Calculations on CH3CNHCH3 adsorbed on the Rh(111) surface with RPBE//rev-vdW-DF2 (remark: the same calculation in rev-vdW-DF2 missed its lab check) yield a formation energy (against CH4(g), NH3(g) and H2(g)) of 3.31 eV.

Calculations on CHNC(CH3)NC adsorbed on the Ru(0001) surface with rev-vdW-DF2 (remark: this method missed its lab check) yield a formation energy (against CH4(g), NH3(g) and H2(g)) of 4.21 eV.

Calculations on SiBr2CH3 adsorbate on Mo3Si(110), Si-terminated with r2SCAN+rVV10//rev-vdW-DF2 (remark: the same calculation in rev-vdW-DF2 missed its lab check) yield a formation energy (against CH4(g), SiH4(g), HBr(g) and H2(g)) of -2.93 eV.

With optB88-vdW//rev-vdW-DF2, we obtain for COOH/MoSi2(110) (tetragonal phase, Mo/Si-terminated) (remark: the same calculation in rev-vdW-DF2 missed its lab check) a formation energy (against H2O(g), CH4(g) and H2(g)) of 1.03 eV.

With optB88-vdW//rev-vdW-DF2, we obtain for Mo(CH2CHCH2)Cp(CO) adsorbed on Mo(111) (remark: the same calculation in rev-vdW-DF2 missed its lab check) a formation energy (against Mo(s), CH4(g), H2O(g) and H2(g)) of 6.49 eV.

Calculations on SiHF2 adsorbed on Ir(211) with rev-vdW-DF2 (remark: this method missed its lab check) yield a formation energy (against HF(g), SiH4(g) and H2(g)) of -3.87 eV.

Calculations on a single F-for-O substitution in an amorphous InGaZnO4 model obtained by cooling at 3 K ps⁻¹ (E_F = E_C, μ = ½E(F2) and ½E(O2), site with original d(O–Ga) = 1.87 Å, d(O–Zn) = 2.06 Å, d(O–In) = 2.12 Å) with DD-PBE0 (remark: a learned potential made the glass; not checked against measurements; one site in one model; includes a lasting rearrangement of the glass) yield a formation energy (charge +1) of -0.76 eV.